According to MACE-MPA-0 (machine-learned potential), Ta4CoSi (No. 97) has a lowest optical phonon frequency at Γ (imaginary shown as negative) of 80.87 cm^-1.
At the PBEsol level, NaSr2AcTe2Se2 (No. 10) (+1% uniaxial deformation along [010]) shows a lowest optical phonon frequency at Γ (imaginary shown as negative) of 42.72 cm^-1.
At the r2SCAN level, Cd3ZnTe4 (No. 38) (-1.5% uniaxial deformation along [100]) shows a lowest optical phonon frequency at Γ (imaginary shown as negative) of 28.19 cm^-1.
According to r2SCAN, V2CuRuNi2Ga2 (No. 21) has a lowest optical phonon frequency at Γ (imaginary shown as negative) of 77.20 cm^-1.
At the MACE-MPA-0 (machine-learned potential) level, Hf3TiP4 (No. 156) shows a lowest optical phonon frequency at Γ (imaginary shown as negative) of 76.33 cm^-1.
At the r2SCAN level, lead(II) chloride (No. 11) (+1.5% biaxial (100) strain at constant perpendicular cell length) shows a lowest optical phonon frequency at Γ (imaginary shown as negative) of 35.47 cm^-1.
At the HISS level, Cu3O (P-31m) (at 6 GPa) shows a lowest optical phonon frequency at Γ (imaginary shown as negative) of 110.8 cm^-1.
At the SevenNet-l3i5 (machine-learned potential) level, TiGa2Al (No. 119) shows a lowest optical phonon frequency at Γ (imaginary shown as negative) of 130.6 cm^-1.
At the r2SCAN level, Na2TlNbO4 (No. 121) (-3% biaxial (001) strain at constant perpendicular cell length) shows a lowest optical phonon frequency at Γ (imaginary shown as negative) of 35.96 cm^-1, a mean electronic dielectric constant ε_∞ of 3.769, a zero-frequency electronic refractive index (directional average) of 1.942 and a Δn (n_e − n_o) of -0.044.
At the HSE06 level, BaMgIn3 (No. 119) (-0.5% (001) biaxial strain) shows a lowest optical phonon frequency at Γ (imaginary shown as negative) of 50.27 cm^-1.
According to PET-OMAD-S (machine-learned potential), Zr6Ga2Al (P-62m) has a lowest optical phonon frequency at Γ (imaginary shown as negative) of 71.76 cm^-1.
According to r2SCAN, Sn2GeSTe2 (No. 156) (8 GPa) has a lowest optical phonon frequency at Γ (imaginary shown as negative) of 55.66 cm^-1.
According to PET-MAD-S 1.6+D3(BJ) (machine-learned potential), Ba2ScAuO6 (No. 225) has a lowest optical phonon frequency at Γ (imaginary shown as negative) of 97.08 cm^-1, an average lattice thermal conductivity at 300 K of 5.559 W m-1 K-1 and an average κ_L at 300 K (isotopically pure) of 5.579 W m-1 K-1.
At the PET-OMat-S (machine-learned potential) level, hafnia (No. 12) shows a lowest optical phonon frequency at Γ (imaginary shown as negative) of 121.7 cm^-1.
At the SevenNet-0 (machine-learned potential) level, SrCuIn2Sn (No. 107) shows a lowest optical phonon frequency at Γ (imaginary shown as negative) of 36.21 cm^-1.
At the HSE06+D3 level, As2S2Se (No. 166) (lattice parameters set to Sb2S2Se values) shows a lowest optical phonon frequency at Γ (imaginary shown as negative) of -168.5 cm^-1.